NiIrBaSi2(100) surface [I-4m2], thickness t = 4.0 Å by r2SCAN → E_surf 1.3 J m-2
CrSc2SbO8 [Cmmm] by HLE16 → maximum local spin moment 2.242 Bohr magnetons
Cu2CaO3 [Pmmn], Pb substitutional on Cu (Pb(Cu)), 1/16 substitution by r2SCAN+SOC (remark: doubtful: it includes the strain energy of another functional's geometry) → substitution energy 0.6 eV
Bi2PdY6 [P-62m] by PBEsol → bulk elastic modulus 62 GPa
In2SeS [P63mc], sheet, 2 layers by PET-OMat-S+D3(BJ) (machine-learned potential) → energy of cleavage 0.3 J m-2
GaBAs2 [P3m1], (11-20) surface, 7.3 Å film by PBEsol+D3(BJ) (remark: doubtful: it includes the strain energy of another functional's geometry) → E_surf 0.8 J m-2
MgCaBa [I4mm], Cu substitutional on Mg (Cu(Mg)), 1/9 substitution by r2SCAN+SOC → average DOS within approximately ±0.4 eV of the Fermi level 1.016 states/eV per atom
RbTl2ClBr2 [Cm] by PBEsol → polycrystalline shear wave velocity 1.164 km/s, Debye temperature from elastic constants 118.5 K
Y4InSe2S [I4/mmm] by r2SCAN+D3(BJ) → formation energy -1.8 eV atom⁻¹
Al2RuHf6 [P-62m], neutral Hf monovacancy (V(Hf)) (13-fold site), 27 atoms per supercell by vdW-DF3-opt2 → average DOS within approximately ±0.4 eV of the Fermi level 0.978 states/eV per atom
NiAu5Cu6 [Cmmm], neutral Au vacancy (site 3 of 3), 36-atom cell by r2SCAN → mean radial displacement of the defect's first coordination shell (positive outward) -0.056 angstrom, largest displacement of a host atom 0.137 angstrom
AgW6 [C2/m] by r2SCAN → cell volume per atom 16 Å³/atom